Calculated properties

1. Li2PdPtH2 (P4/mmm): vdW-DF-cx calculated E_gap 0.00 eV
2. copper aluminum oxide (Fd-3m): hybrid DFT (HSE06) calculated E_gap 1.74 eV
3. Li₂MgCdSb₂ (P-4m2): an optimally tuned hybrid with spin-orbit coupling calculated E_gap 1.55 eV
4. calcium cyanamide (P6₃/mmc): DFT-PBEsol calculated E_gap 3.49 eV